Q: What does the study of a defect in HSE06 (with r2SCAN+rVV10's lattice and size correction) give for an interstitial Co atom in realgar (As4S4)?
A: The E_C − E_D (HSE06) is 1.21 eV and the HSE06 ionization energy of the deepest defect level, measured from the nearer band edge is 1.21 eV.

Task: estimate the the study of a defect in HSE06 (with r2SCAN's lattice and size correction) result for an interstitial Na atom in cubic CeO2.
Answer: E_C − E_D (HSE06) 0.44 eV and HSE06 ionization energy of the deepest defect level, measured from the nearer band edge 0.44 eV

Q: What does the study of a defect in HSE06 (with r2SCAN's lattice and size correction) give for a Sr substitutional on La in LaMo2SbO9 (space group C2/c)?
A: The E_C − E_D (HSE06) is 3.36 eV, the E_A − E_VBM of the defect (HSE06) is 1.05 eV and the HSE06 ionization energy of the deepest defect level, measured from the nearer band edge is 1.05 eV.

Q: What does the study of a defect in HSE06 (with r2SCAN+rVV10's lattice and size correction) give for a F substitutional on O in smirnite (Bi2O2(TeO3))?
A: The E_C − E_D (HSE06) is 0.94 eV, the E_A − E_VBM of the defect (HSE06) is 2.35 eV and the HSE06 ionization energy of the deepest defect level, measured from the nearer band edge is 0.94 eV.

Q: What does a hydrogen-like model (on r2SCAN's band mass) give for an interstitial H atom in AgCuHgSnTe4 (space group I-4) (remark: a hydrogen-like estimate)?
A: The E_C − E_D (HSE06) is 0.01 eV and the HSE06 ionization energy of the deepest defect level, measured from the nearer band edge is 0.01 eV.

Task: estimate the the study of a defect in HSE06 (with r2SCAN+rVV10's lattice and size correction) result for a Se substitutional on Sn in Sn2O3 (space group R-3).
Answer: E_C − E_D (HSE06) 2.69 eV, E_A − E_VBM of the defect (HSE06) 1.38 eV and HSE06 ionization energy of the deepest defect level, measured from the nearer band edge 1.38 eV

Q: What does the study of a defect in HSE06 (in r2SCAN's lattice) give for Cr on Zn's site in Zn2GeSiN4 (space group P21)?
A: The E_C − E_D (HSE06) is 1.86 eV, the E_A − E_VBM of the defect (HSE06) is 4.06 eV and the HSE06 ionization energy of the deepest defect level, measured from the nearer band edge is 1.86 eV.

Task: estimate the the study of a defect in HSE06 (with r2SCAN's lattice and size correction) result for a Sb substitutional on Zn in ZnMo2O7 (space group P2_1).
Answer: E_C − E_D (HSE06) 1.33 eV, E_A − E_VBM of the defect (HSE06) 4.47 eV and HSE06 ionization energy of the deepest defect level, measured from the nearer band edge 1.59 eV